Calculated properties

Within r²SCAN+rVV10 shifted to the HSE06 gap, RbAu3S2 (space group P-3m1) is found to have a RI at 589 nm (polarization ⊥ c) of 2.89 and a n (E ∥ c, λ = 589 nm) of 2.49.
triclinic Fe2Pd7Pt2 (space group P-1) was studied in DFT (r2SCAN), where its number of electrons in occupied 3d states per Fe atom equals 6.3, its DOS-weighted average of E − E_F over occupied Fe 3d states equals -3.94 eV, its number of electrons in occupied 4d states per Pd atom equals 9.3, its DOS-weighted average of E − E_F over occupied Pd 4d states equals -2.82 eV, its number of electrons in occupied 5d states per Pt atom equals 9.0 and its DOS-weighted average of E − E_F over occupied Pt 5d states equals -3.24 eV.
Within r²SCAN+rVV10, rhombohedral AgSb3 (space group R-3m) is found to have an Ag 4d partial density of states at the Fermi level per eV per Ag atom of 0.084, a Sb 5s partial density of states at the Fermi level per eV per Sb atom of 0.049 and a Sb 5p partial density of states at the Fermi level per eV per Sb atom of 0.52.
Within DFT (r2SCAN), orthorhombic LaZn2Al (space group Cmcm) is found to have a V/N of 20.6 A^3/atom.
triclinic C6H9N15O4 (space group P-1) was studied in hybrid DFT (HSE06), where its theoretical E_g (direct) equals 2.33 eV and its theoretical E_g (with SOC) equals 2.30 eV.
tetragonal ScIrPdGa (space group I-4m2) was studied in DFT (r2SCAN), where its number of electrons in occupied 4s states per Ga atom equals 1.2, its DOS-weighted average of E − E_F over occupied Ga 4s states equals -7.28 eV, its number of electrons in occupied 4p states per Ga atom equals 2.4 and its DOS-weighted average of E − E_F over occupied Ga 4p states equals -3.79 eV.
tetragonal Pd2AgAu (space group P4/mmm) was studied in DFT (r2SCAN), where its Pd 4d partial density of states at the Fermi level per eV per Pd atom equals 0.63, its Ag 4d partial density of states at the Fermi level per eV per Ag atom equals 0.068 and its Au 5d partial density of states at the Fermi level per eV per Au atom equals 0.17.
Within r²SCAN shifted to the HSE06 gap, Ag3CuF6 (space group R-3) is found to have a theoretical absorption onset relative to the band gap of 0.00 eV, a direct absorption onset at α = 10 μm⁻¹ of 1.70 eV, an optical absorption coefficient for vertical transitions at a wavelength of 589 nm of 56 per μm and an ideal PCE at 0.5 μm absorber thickness (direct transitions only) of 28.6 %.